Calculated properties

LAK on r2SCAN geometries run on amorphous In-Ga-O with In:Ga = 1:5, Ga atom (bonded to 5 O; 3.93 Å from the defect) at an O vacancy holding one H (charge +1; as H on metal; the missing O was bonded to 1 In and 2 Ga; nearest metals Ga at 1.7 Å, In at 2.2 Å, Ga at 2.8 Å, Ga at 3.0 Å and Ga at 3.3 Å) (remark: such values missed their lab check; a learned potential made the glass; includes a lasting rearrangement of the glass) finished: nuclear quadrupole coupling constant C_Q of ⁷¹Ga = 17.1 MHz
r2SCAN ΔSCF on r2SCAN+rVV10 geometries run on amorphous Al2O3 with 7.2 OH per nm², surface Al atom (bonded to 5 O; 3.6 Å below the adsorbate-free surface's top heavy atom) beside intact adsorbed Ti(OiPr)4, coverage 0.45 per nm² (remark: its lab check passed, but had no case like this; one small patch, and a learned potential made the glass; the surface is metastable, as it has a lower form; a bond of the surface opens) finished: Al 2p3/2 chemical shift referenced to the substrate's own Al 2p3/2 line = 0.11 eV, Al 2p3/2 initial-state shift vs. the substrate line = -0.01 eV, final-state relaxation term in BE(Al 2p3/2) − BE(substrate Al 2p3/2) = 0.12 eV
PBEsol run on α-cristobalite SiO2(101) with 4.9 single silanols per nm², band of the O-H stretch of OH bonded to Hf (the highest in wavenumber of 3 such; one mode per cell) at the reacting site before the step Hf-O-H* + GaMe3 → Hf-O-GaMe2* + CH4 (earlier: HfCl4 binds at O-H and loses Cl as HCl, then H2O replaces the grafted group's Cl with OH, releasing HCl (three times)), 1.6 nm² cell (remark: such values missed their lab check in r2SCAN+rVV10) finished: harmonic wavenumber = 3828 cm⁻¹
r2SCAN on r2SCAN+rVV10 geometries run on freestanding (0001)-oriented film of wurtzite GaN (P63mc, 10 cation layers thick), 2×2 cell, 1 N³⁻ added on the positive face and 1 N³⁻ removed from the negative face per 35 Å² cell (remark: not checked against measurements; unsure, as the film's gap is nearly or fully closed in r2SCAN+rVV10) finished: surface formation energy (mean of both faces) = 2.8 J/m^2, total energy minus that of bulk wurtzite (B4, P63mc) = 308.0 meV per cation, energy change relative to the bare film per pair of surface charges added (negative = favorable) = -2.400 eV, difference in vacuum energy level, positively poled face minus negatively poled face = -1.10 eV
r2SCAN run on SnS-type monolayer of SnGeSe₂ (Ge and Se above, Sn and Se below), in a form that is relaxed from a start with the two planes slid opposite ways, and the metals close together between the chalcogens, on the polar form's lattice (remark: not checked against measurements) finished: energy relative to the polar phase = 1.26 meV per 4-atom cell
r2SCAN on HSE06 geometries run on diamond cubic Si (Fd-3m), Zn on Si's site next to interstitial Co, charge 0, spin 1/2, about Cs symmetry, nucleus: Si with 4 Si at 2.33 to 2.39 Å and 1 Co at 2.46 Å, 2.46 Å from the atom with the most spin (remark: the ground state is unsure; may be spin-contaminated) finished: atomic spin population (Voronoi partitioning) = 0.008 electrons
ωB97M-V/SMD//B3LYP-D4 run on reaction in water in which H₂O₂, acting with the F⁻ anion, oxidizes the Ge–Si bond of Ge(OH)₃-SiH₃ (a molecular model of SiGe), 3 extra explicit water molecules, etchant 1 M with components pre-complexed, non-lowest alternative, multi-step oxidation (remark: this method missed its lab check; ωB97M-V's barriers for Ge and SiGe are far above those from measured etch rates) finished: activation free energy at 25 °C (largest rise from the reactants or any earlier minimum) = 89.3 kJ mol⁻¹
r2SCAN+rVV10 run on rutile-structured SnO₂ (110) surface without adsorbates, etch step *SnF + HF(g) → *SnF-F + H (on 1 O) (HF splitting its H-F bond; once the site has reacted with 1 HF), computational cell spanning 1.29 nm² in the surface plane (remark: not checked against measurements; a barrierless path may exist; a higher saddle may lie on the way; sensitive to the slab's thickness) finished: activation energy Ea with respect to the adsorbed reactant state = 0.85 eV, saddle-point energy relative to the separated-reactant asymptote = -0.35 eV, reverse activation energy = 0.20 eV
DD-RSH-CAM run on ordered Hf₀.₅Zr₀.₅O₂ (#4), Be_Hf defect, atomically ordered alloy (remark: this charge state isn't settled) finished: d_min(Be–O), q = 0 = 1.61 angstrom, beryllium displacement from the lattice site in the 0 charge state = 0.82 angstrom, d_min(Be–O), q = -2 = 1.55 angstrom, beryllium displacement from the lattice site in the -2 charge state = 1.06 angstrom
LAK ΔSCF on r2SCAN geometries run on amorphous 3:2:1 indium-gallium-zinc oxide, Zn atom (neighbours O at 1.98, 1.98, 1.99, 2.05 and 2.29 Å; nearest metal Ga at 2.93 Å), defect-free, melt-quenched sample 5 (remark: not checked against measurements; a learned potential made the glass) finished: Zn 2p XPS binding energy shift vs. the mean over Zn atoms in the defect-free film = -0.23 eV
r2SCAN ΔSCF on r2SCAN+rVV10 geometries run on bare (100) face of MgO, surface Mg atom (bonded to 5 O, and to N of the adsorbate; 0.1 Å above the adsorbate-free surface's top heavy atom; one of 2 alike) beside intact adsorbed SiH2(NHtBu)2, θ = 0.71 nm⁻² (remark: its lab check passed, but had no case like this) finished: Mg 2p3/2 chemical shift referenced to the substrate's own Mg 2p3/2 line = 0.59 eV, Mg 2p3/2 initial-state shift vs. the substrate line = 0.50 eV, final-state relaxation term in BE(Mg 2p3/2) − BE(substrate Mg 2p3/2) = 0.09 eV
r2SCAN+rVV10 run on six-coordinate site of α-AlF₃(01-12), top Al atom (originally bonded to 6 F) carrying 3 NH2 (the surface has 3 F fewer), simulation cell with a 1.92 nm² cross-section parallel to the surface finished: Bader atomic charge of Al = 2.56 e, net Bader charge of all ligands = -2.35 e, outward displacement of the Al atom = -0.03 angstrom, bond length from the Al atom to its nearest bonded surface atom = 1.77 angstrom, number of remaining Al–surface bonds = 2
r2SCAN run on α-quartz GeO₂ (#152), N_O-Al_Ge, charge +1, C1 symmetry, local vibrational mode: the 2nd highest of 5 found about its light atoms, in a phonon gap (remark: its lab check passed, but had no case like this) finished: Δω_harm (¹⁴N → ¹⁵N at the defect N) = -17.9 cm⁻¹
PBEsol on HSE06 geometries run on 4H-SiC, N_C-Be_Si, 4H polytype, charge 0, spin 1/2, on the hexagonal site of C and the hexagonal site of Si, about Cs symmetry, nucleus: Si with 4 C at 1.86 to 1.91 Å, 1.86 Å from the atom with the most spin, mean of 2 alike (remark: the isotropic part lacks core polarization) finished: isotropic hyperfine interaction with the ²⁹Si nucleus = 14.9 MHz, A_dip(²⁹Si) (A∥ = A_iso + 2A_dip) = -1.01 MHz
r2SCAN+rVV10//rev-vdW-DF2 run on the reaction CH3CH2CH2* → CH3CHCH2* + H* on Hf/N-terminated HfN(100) (remark: the same calculation in rev-vdW-DF2 missed its lab check) finished: forward barrier Ea,fwd, referenced to the adsorbed reactant = 1.09 eV
PBEsol ΔSCF on r2SCAN geometries run on diamond-cubic Ge (#227), Hᵢ-Bi_Ge, at the measured lattice, charge 0, atom: Ge with 1 H at 1.59 Å, 3 Ge at 2.42 Å and 1 Bi at 3.02 Å, 1.6 Å from the defect (remark: such values missed their lab check; one k-point can split like atoms by about 0.3 eV) finished: Ge 2p core-level shift (CLS) referenced to the ideal bulk crystal = -0.18 eV
HSE06 on r2SCAN geometries run on amorphous In-Ga oxide (In:Ga = 1:2), O atom (bonded to 1 In and 2 Ga at 1.80 to 2.20 Å), defect-free, quenched sample 4 (remark: such values missed their lab check; a learned potential made the glass) finished: ¹⁷O quadrupole coupling C_Q (eQV_zz/h) = 5.07 MHz
r2SCAN run on Ni atom dissolved interstitially in amorphous As₂Se₃, in the +2 charge state, mean over the most stable site of each cell (remark: a learned potential made the glass; the guest binds to a flaw of the glass in some cells) finished: Bader effective charge of Ni, positive for electron loss = 0.53 e, total magnetization = 1 μ_B
r2SCAN+rVV10 run on Pca2₁ Hf₀.₅Zr₀.₅O₂ with 3.12% Ba on cation sites, compensated by vacancies on 1.56% of O sites, +2% biaxially strained (001) film, disorder represented by a single Zr₁₆Hf₁₅BaO₆₃ SQS, concerted polarization flip via Pbcm as the oxygens pass between cations from one side of their plane to the other (remark: this method missed its lab check; real films switch at far lower fields) finished: Ec,int from the path's maximum slope, forward direction = 15.6 MV/cm, intrinsic switching field from the maximum slope of the energy path, backward = 15.5 MV/cm
TASK run on carbon substituting for oxygen together with added hydrogen near the amorphous HfO₂/amorphous InGa₃Zn₂O₈ interface, distance from interface 1 into the amorphous HfO₂: 0.1 Å (remark: one site in one model; shallow levels aren't counted; the passivant doesn't stay bonded at the defect; includes a wider rearrangement of the stack; its depth differs with its charge) finished: most stable defect charge state with the Fermi energy at the amorphous InGa₃Zn₂O₈ valence-band edge = 7 e, stable charge state with the Fermi level at the conduction band minimum of a-InGa₃Zn₂O₈ = 1 e
ωB97M-V/C-PCM//B3LYP-D4 run on Si-Ge bond oxidation in an aqueous medium with ClO⁻ as the oxidant (SiGe represented by a SiH(GeH₃)₂-GeH₃ cluster), microsolvated by 3 additional H2O, c(etchant) = 1 mol/L, oxidation in multiple steps (remark: this method missed its lab check; only the oxidant's O transfer was searched, and its Cl transfer may be much faster; ωB97M-V's barriers for Ge and SiGe are far above those from measured etch rates) finished: activation free energy at 25 °C (largest rise from the reactants or any earlier minimum) = 58.8 kJ mol⁻¹, log10 of the Eyring rate constant per bond (s⁻¹) at 25 °C and 1 M etchant = 2.5
TASK on r2SCAN geometries run on Ta-doped anatase TiO₂ (I41/amd) with 3.12% of the Ti sites substituted (9.1×10²⁰ cm⁻³), non-SOC calculation, ordered array of neutral impurities, host at its undoped r2SCAN lattice constants (remark: the same calculation in HSE06 missed its lab check) finished: Fermi energy EF above the valence-band maximum (VBM) = 3.379 eV, optical effective mass of electrons m*_opt = 0.911 mₑ, unscreened plasma energy ħω_p = 1.18 eV
CCSD(T) with measured sublimation enthalpies run on reaction Ru(dmbd)(CO)3(g) + 12 H2O(g) → Ru(s) + 6 CO2(g) + 3 CO(g) + 17 H2(g), dmbd: 2,3-dimethylbutadiene finished: heat of reaction at 298 K (ΔH) = 7.37 eV
r2SCAN+rVV10 run on bare (110) face of NiAl, C atom (bonded to 3 H and C) of intact adsorbed EtNH2, θ = 1.08 nm⁻² finished: C-H bond distance = 1.09 angstrom, bonded C–C distance = 1.52 angstrom, perpendicular height above the outermost heavy atom of the adsorbate-free substrate = 4.6 angstrom
CCSD(T)//ωB97X-D3(BJ) run on the gas-phase protolysis InH2Cl + H2 → InH3 + HCl finished: ΔrH(298 K) = 114.6 kJ mol⁻¹
PBEsol run on bare Mo(110) surface, band of the symmetric Mo-N stretch of N bonded to two C and two Mo (mixed with the motion of the slab's own bonds; one mode per cell) at the reacting site before the step NMe2* → MeN=CH2* + H* (earlier: NMe2 is adsorbed alone), cell covering 1.1 square nanometres finished: average length of the stretching bonds = 2.185 angstrom
HSE06 run on tetragonal TiBaO₃, Sr_Ba defect, each chemical potential set to the energy per atom of the pure element (remark: the perfect host is probably unstable at 0 K; not checked against measurements) finished: midgap formation energy = -0.13 eV, stable charge state q at midgap EF = 0.00 e, defect formation energy at the valence band maximum (q = 0) = -0.13 eV
r2SCAN run on amorphous Ga-Zn-O with Ga:Zn = 2:1, Ga atom (bonded to 4 O; 3.78 Å from the defect) at interstitial H (charge -1; as H on metal; nearest metals Ga at 1.7 Å, Ga at 1.8 Å, Zn at 2.7 Å, Zn at 3.0 Å and Ga at 3.1 Å) (remark: not checked against measurements; a learned potential made the glass; usually not the lowest form at this charge; without the cell's charged background, about 0.2 eV higher per unit of positive charge; with the core hole its sign may differ) finished: initial-state Ga 1s core-level binding energy shift relative to the Ga average in the defect-free film = 0.09 eV, ΔEB(Ga 1s, initial state) with respect to the same site in the defect-free cell = -0.12 eV
rev-vdW-DF2 run on clean (100) facet of TiC, ordered monolayer of the thiol C4H10S (R-SH → RS* + ½ H2, R = butyl), 3.57 molecules per square nanometre, with 1 in the computational cell (remark: this kind of calculation missed its lab check; such changes were mostly too negative) finished: work-function modification Δϕ due to the coating = -1.76 eV
r2SCAN+rVV10//rev-vdW-DF2 run on reaction AlH(CH3)2* → AlH(CH3)* + CH3* on Al-terminated RuAl(100) precovered with 2.5 (EtCp) per nm², 1.61 nm² of surface per periodic cell (remark: this method puts whole depositions too far uphill; the layer rearranges into a higher form than its reference, and a lower one may exist; the search may have missed a lower arrangement of the layer) finished: reaction energy with each species adsorbed separately = 0.61 eV
r2SCAN run on Al₃Ti (#139), D0₂₂, uniaxial tension along [001], other stresses relaxed (remark: past the first instability in r2SCAN) finished: volumetric strain at a tensile strain of 22.5% = 19.0 %, volumetric strain at a tensile strain of 25% = 21.4 %, volumetric strain at a tensile strain of 27.5% = 23.7 %, volumetric strain at a tensile strain of 30% = 26.1 %, volumetric strain at a tensile strain of 32.5% = 28.4 %
r2SCAN run on SrF₂ (#225), (111) face, fluorite (C1) structure, 16.7-Å slab relaxed in the (1×1) cell, d = 1.67 Å at the cut, F outermost on each face, for the F atom 1.64 Å deeper than the outermost atom finished: out-of-plane displacement Δz from the bulk site (positive outward) = -0.02 angstrom, lateral displacement relative to the bulk-terminated position = 0.00 angstrom, Bader effective charge Q = -0.86 e, shortest F-Sr interatomic distance = 2.486 angstrom